Compound	Case	Functional	Remark	Zn 2p3/2 CLS relative to the substrate component [eV]	Zn 2p3/2 initial-state shift vs. the substrate line [eV]
hydroxylated wurtzite ZnO(0001) (5.6 bridging OH/nm²)	surface Zn atom (bonded to 3 O, and to O of the adsorbate; 1.3 Å below the adsorbate-free surface's top heavy atom; one of 2 alike) beside the adsorbed product of the step OH* + H2O2 → OOH* + H2O, surface coverage 0.92 nm⁻²	r2SCAN ΔSCF on r2SCAN+rVV10 geometries	the slab has an unscreened polarization field; the slab's own field lowers the top's lines by roughly 0.2 eV against the substrate's; the product may have lower forms	0.09	-0.04